With harmonic transition-state theory on rev-vdW-DF2, we obtain for RhCl(PF₃)₂(ads) → Rh(PF₃)₂(ads) + Cl(ads) on Rh(211) at a CO precoverage of 7.3 nm⁻² (lateral cell area: 1.78 nm²) (remark: this method missed its lab check on clean surfaces' barriers; may be too fast, as any rise to the separated fragments isn't counted) a log10 of the reaction probability per collision from the gas (300 °C, if the layer doesn't block it) of 0.0.